First-principles data

## gallium(III) telluride (Ga2Te3) (Cc, monoclinic)
G0W0 from r²SCAN results
smallest vertical quasi-particle gap at the G₀W₀ level with an r²SCAN reference: 1.80 eV
difference between the direct and fundamental band gaps (G0W0 from r2SCAN): 0.19 eV

## LaRu2As2 (I4/mmm)
phonons alone in r²SCAN, at 300 K results
electron mean free path λ at 300 K (r2SCAN): 2.0 nm

## HgTiO3 (R3c)
r²SCAN+D4 results
crystal density: 8.61 g cm⁻³
formation energy ΔE_cp relative to the most competing phases: 60 meV per atom

## InTeCl (P3m1)
HSE06+D3 results
computed band gap: 2.55 eV

## soda niter (sodium nitrate)
r²SCAN, of the electrons alone, at long wavelengths results
refractive index n: 1.486
birefringence: 0.219
lab value: refractive index = 1.5 (nitratine, at 589 nm, mean refractive index), size of the birefringence = 0.25 (at 589 nm)

## Pd8Pt11Zn5 (P4/mmm)
DFT-r2SCAN results
mean interband contribution to Im ε between 800 and 2500 nm: 73.8
average C_abs/V of a small sphere in water (λ = 700–1350 nm): 2.8 μm² per μm³
average C_abs/V of a small sphere in water (λ = 400–700 nm): 14.5 μm² per μm³

## TlAlO2 (R32, rhombohedral)
DFT-r2SCAN results
crystal density: 7.36 g cm⁻³
formation energy ΔE_cp relative to the most competing phases: -13 meV per atom
cohesive energy per atom: 5.17 eV/atom

## K(NH3)2NH2 (C222_1, orthorhombic)
r²SCAN+D3 results
mean atomic volume: 8.9 Å³ per atom

## Zr5BeSn3 (P6_3/mcm, hexagonal)
DFT-r2SCAN results
magnetic moment per atom: 0.00 μ_B/atom

## BaCdSb2 (Imm2, orthorhombic)
HSE06 with spin-orbit coupling results
CB-edge spin splitting Δ_c from HSE06: 283 meV
HSE06+SOC band gap: 0.32 eV
spin splitting at the top of the valence band with the HSE06 hybrid functional: 36 meV
HSE06 lowest direct band gap minus fundamental band gap, both including spin–orbit coupling: 0.00 eV
HSE06 VBM valley splitting: 0.000 meV

## BaCuInSe3 (Cmcm)
DFT-r2SCAN results
heat of formation: -1.12 eV/atom

## TiPdP (Pnma, orthorhombic)
DFT-r2SCAN results
rms Fermi velocity: 2.40 10⁵ m/s